Calculated properties

Q: What does PET-OMAD-S (machine-learned potential) give for the (110) facet of In3PtY4 [#123] (d_slab = 12.5 Å)?
A: The E_surf is 0.90 J/m2.

Q: What does DFT (PBEsol) give for the (11-20) surface of HgGa4As4S [R3m] (6.0 Å film)?
A: The E_surf is 0.61 J/m2.

Q: What does PBEsol+D3(BJ) give for the (11-20) facet of CaLi4Sb2 [#166] (d_slab = 9.3 Å) (remark: doubtful: it includes the strain energy of another functional's geometry)?
A: The E_surf is 0.88 J/m2.

Q: What does DFT (PBEsol) give for the (101) facet of Bi4PdRh [#123] (d_slab = 3.9 Å)?
A: The E_surf is 0.55 J/m2.

Q: What does r2SCAN meta-GGA give for the (110) facet of MoN4Sc3 [#13] (d_slab = 7.9 Å)?
A: The E_surf is 2.17 J/m2.

Q: What does HSE03 give for the (110) facet of AgCu3 [#123] (d_slab = 5.7 Å) (remark: doubtful: it includes the strain energy of another functional's geometry)?
A: The E_surf is 1.14 J/m2.

Q: What does DFT (PBEsol) give for the (11-20) surface of PdGaO2 [R-3m] (13.2 Å film)?
A: The E_surf is 1.33 J/m2.

Q: What does DFT (PBEsol) give for the (010) facet of PdZn5 [#38] (d_slab = 5.6 Å)?
A: The E_surf is 1.08 J/m2.

Task: estimate the r2SCAN+D4 result for the (100) facet of CdLi2S4Si [#82] (d_slab = 14.0 Å).
Answer: E_surf 0.69 J/m2

Task: estimate the EAM (force field) result for the (10-10) facet of Ti5Zr [#189] (d_slab = 13.3 Å).
Answer: E_surf 1.49 J/m2

Task: estimate the DFT (PBEsol) result for the (0001) surface of Mo3InS3 [P63/m] (8.8 Å film).
Answer: E_surf 1.03 J/m2

Q: What does HSE06 hybrid DFT give for the (010) surface of Fr2Zn2Te3 [C2/m] (4.5 Å film) (remark: doubtful: the cells may differ in a second way, such as a distortion that only some of them made, so their differences needn't come from the stated change)?
A: The E_surf is 0.12 J/m2.

Q: What does vdW-DF-C09 give for the (100) facet of Pb3SSe2 [#11] (d_slab = 14.8 Å)?
A: The E_surf is 0.67 J/m2.

Q: What does MS0 give for the (11-20) facet of Mg4SeTe3 [#160] (d_slab = 11.2 Å) (remark: doubtful: it includes the strain energy of another functional's geometry)?
A: The E_surf is 0.38 J/m2.

Q: What does rMS-RPBEl give for the (11-20) surface of MgCdHg2Te4 [R3m] (11.5 Å film) (remark: doubtful: it includes the strain energy of another functional's geometry)?
A: The E_surf is 0.13 J/m2.

Q: What does r2SCAN meta-GGA give for the (010) facet of AsIn4Sb3 [#12] (d_slab = 4.2 Å)?
A: The E_surf is 0.37 J/m2.

Task: estimate the HISS result for the (100) surface of MgZnO2 [P-4m2] (4.9 Å film) (remark: doubtful: it includes the strain energy of another functional's geometry).
Answer: E_surf 1.33 J/m2

Task: estimate the r2SCAN meta-GGA result for the (100) facet of As2CaFeNi [#119] (d_slab = 6.0 Å) (remark: not the ground state).
Answer: E_surf 1.15 J/m2

Task: estimate the r2SCAN meta-GGA result for the (11-20) facet of Mg2STe [#160] (d_slab = 6.4 Å).
Answer: E_surf 0.44 J/m2

Task: estimate the BLYP result for the (100) facet of BaGe3Zn [#107] (d_slab = 9.4 Å) (remark: doubtful: it includes the strain energy of another functional's geometry).
Answer: E_surf 0.27 J/m2

Q: What does DFT (PBEsol) give for the (100) facet of AgGe2Hf [#129] (d_slab = 7.7 Å)?
A: The E_surf is 1.67 J/m2.

Task: estimate the DFT (PBEsol) result for the (110) facet of Ag4Se5Te [#87] (d_slab = 12.3 Å).
Answer: E_surf 0.46 J/m2

Q: What does vdW-DF3-opt2 give for the (010) surface of La2PtPd2 [Immm] (13.3 Å film) (remark: doubtful: it includes the strain energy of another functional's geometry)?
A: The E_surf is 1.16 J/m2.

Q: What does r2SCAN meta-GGA give for the (010) facet of CaLa2O6Zr [#14] (d_slab = 6.0 Å)?
A: The E_surf is 1.10 J/m2.